ordered W$_{0.5}$Mo$_{0.5}$(010) surface in No. 65, 18.0 Å thick film | PBE | mean distance to the nearest neighbour 2.709 Å | distance between the film's outermost nuclei 15.57 Å | shortest distance between two atoms 2.666 Å
Pb2SSe in P4/nmm, (100) surface, 8.6 Å film | PBEsol | mean distance to the nearest neighbour 2.786 Å | distance between the film's outermost nuclei 6.454 Å | shortest distance between two atoms 2.731 Å
Ga2Al3P3As2 in R3m, (11-20) surface, 5.9 Å film | PBE | mean distance to the nearest neighbour 2.391 Å | distance between the film's outermost nuclei 4.583 Å | shortest distance between two atoms 2.333 Å
c-BN(110) surface, 7.6 Å thick film | PBEsol | mean distance to the nearest neighbour 1.510 Å | distance between the film's outermost nuclei 6.366 Å | shortest distance between two atoms 1.454 Å